Within r2SCAN with HSE06 band edges, interstitial O in MgP2O6 (space group C2/c) is found to have a no-phonon line energy for electron trapping by the defect in charge state 0 of 4.42 eV, a lattice relaxation energy for electron capture by the 0 charge state of 4.05 eV, a ⟨ħω⟩ (e⁻ capture, initial q = 0) of 102 meV, a lower bound to the Huang-Rhys S factor for electron capture at a centre in charge state 0 of 39.5 and a classical nonradiative multiphonon (NMP) barrier for electron capture in charge state 0 of 0.01 eV.